Simulation summary

When Al1 Br1 S1 in No. 62 is calculated with r²SCAN+rVV10, the E_form is -1.26 eV/atom.

We ran DFT-r2SCAN on Hf1 Sb2 Zr3 in No. 115 and found that its E_form is -0.68 eV/atom.

We ran r²SCAN+rVV10 on Cl6 Li1 Rb2 Sb1 in No. 225 and found that its E_form is -1.81 eV/atom.

We ran DFT-r2SCAN on Bi6 O12 W1 in No. 148 and found that its E_form is -1.54 eV/atom.